Na5Ca2AlP4O16 in No. 9 was studied in r2SCAN, where its Pugh's ductility index (B/G) equals 1.80, its longitudinal wave velocity equals 5.97 km/s, its speed of sound (transverse waves) equals 3.37 km/s, its mean acoustic wave velocity equals 3.75 km/s, its θ_D equals 481 K and its minimal lattice thermal conductivity (k_min) equals 1.3 W m⁻¹ K⁻¹.
Within r2SCAN, CaIrAl in Pbcm (remark: metallic, and in good metals electrons carry most of the heat) is found to have a Pugh's ductility index (B/G) of 2.38, a longitudinal wave velocity of 4.31 km/s, a speed of sound (transverse waves) of 2.24 km/s, a mean acoustic wave velocity of 2.50 km/s, a θ_D of 274 K and a minimal lattice thermal conductivity (k_min) of 0.66 W m⁻¹ K⁻¹.
skutterudite NiAs3 was studied in r2SCAN (remark: metallic, and in good metals electrons carry most of the heat), where its Pugh's ductility index (B/G) equals 1.81, its longitudinal wave velocity equals 5.26 km/s, its speed of sound (transverse waves) equals 2.97 km/s, its mean acoustic wave velocity equals 3.30 km/s, its θ_D equals 375 K and its minimal lattice thermal conductivity (k_min) equals 0.90 W m⁻¹ K⁻¹.
Within r2SCAN, PtPd4Mn in No. 65 (remark: metallic, and in good metals electrons carry most of the heat) is found to have a Pugh's ductility index (B/G) of 2.65, a longitudinal wave velocity of 4.68 km/s, a speed of sound (transverse waves) of 2.35 km/s, a mean acoustic wave velocity of 2.63 km/s, a θ_D of 318 K and a minimal lattice thermal conductivity (k_min) of 0.86 W m⁻¹ K⁻¹.